Simulation summary

FrRbMnF5 (space group Pmmm), Fe atom occupying a Mn lattice site, substituted fraction x = 1/4 by DFT (PBEsol) (remark: doubtful) → calculated max. energy gap near EF 0.431 eV
LaNbSi3(11-20) surface (space group P63/mmc), 6.2-Å-thick slab by DFT (PBEsol) → DOS within ~0.2 eV of EF 0.610 states/eV per atom
YSc5P6(010) surface (space group C2/m), 5.6-Å-thick slab by DFT (PBEsol) → DOS within ~0.2 eV of EF 0.494 states/eV per atom
Sn3AsTe2(001) surface (space group C2/m), 13.1-Å-thick slab by HSE06 hybrid DFT → calculated band gap 0.0 eV
Ba2Au4Ga3Sb (space group C222), La substituting for Ba, 1 in 6 by TM (remark: doubtful: it includes the strain energy of another functional's geometry) → substitution energy -0.4 eV
ZrV2SnSe8 (space group C2), nanosheet, 1L by r²SCAN+D3(BJ) → formation enthalpy -0.8 eV per atom
ordered PbS0.625Se0.375 (space group P-1), Te atom occupying a Se lattice site (site 1 of 2), substituted fraction x = 1/6 by r²SCAN0 → calculated max. energy gap near EF 1.579 eV, calculated electronic gap between occupied and empty levels 1.579 eV
RhPdZnAl (space group P4mm) by HSE06 hybrid DFT (remark: doubtful: it includes the strain energy of another functional's geometry) → formation enthalpy -1.0 eV per atom
Hf2NbC3(001) surface (space group I4/mmm), 6.8-Å-thick slab by HSE06 hybrid DFT → DOS within ~0.2 eV of EF 0.168 states/eV per atom
La2Pt4AgGa3 (space group P-4m2) by DFT-LDA → DOS within ~0.4 eV of EF 0.532 states/eV per atom
MgRh2Al (space group P4/mmm) by r2SCAN meta-GGA → cell length a 3.014 Å, c 6.126 Å
Zr6IrSe2 (space group P-62m) by SOGGA → DOS within ~0.4 eV of EF 0.695 states/eV per atom
KNaLaNbO5 (space group P4/nmm) by HSE06 hybrid DFT → calculated band gap 5.1 eV
ilmenite NiTiO3, W atom occupying a Ti lattice site, substituted fraction x = 1/8 by TM (remark: not the ground state; doubtful: it includes the strain energy of another functional's geometry) → substitution energy 4.2 eV
LiSnBr3 (space group R3c) by rev-vdW-DF2 → calculated Eg^dir 2.937 eV
MnCoAl12 (space group Amm2), neutral Al vacancy (next to 9 Al and 2 Mn), 28-atom supercell by r²SCAN-L → DOS within ~0.4 eV of EF 0.368 states/eV per atom
LaCrF6 (space group Fm-3m) by DFT (PBEsol) → calculated max. energy gap near EF 2.147 eV, calculated electronic gap between occupied and empty levels 2.147 eV
Pt5Pd2Zn (space group I4/mmm), Au substituting for Pt (next to 8 Pt and 4 Zn), 1 in 25 by optPBE-vdW → DOS within ~0.4 eV of EF 1.072 states/eV per atom
LiVSi2O6 (space group C2/c), (001) surface, 7.4 Å film by r2SCAN meta-GGA → γ_surf 1.5 J m⁻²
CaTaAs2 (space group R-3m), Si atom occupying an As lattice site, substituted fraction x = 1/14 by r2SCAN meta-GGA → substitution energy 1.4 eV
ordered Rb0.5K2.5P(11-20) surface (space group P3m1), 8.5-Å-thick slab by HSE06 hybrid DFT → calculated Eg^dir 0.250 eV
SrCuO2 (space group Cmcm), Ca atom occupying a Sr lattice site, substituted fraction x = 1/8 by r2SCAN meta-GGA → substitution energy -0.1 eV
TaNb2Mo3 (space group P4/mmm), Ti atom occupying a Nb lattice site, substituted fraction x = 1/8 by r2SCAN meta-GGA → cell length a 3.213 Å, c 9.641 Å, average distance from the dopant site to its 8 nearest neighbors 2.782 Å, atomic volume change ΔΩ/Ω0 -0.475 %
Li3Hg2In3Se3S5 (space group P1) by vdW-DF2 → effective mass of electrons 0.17 mₑ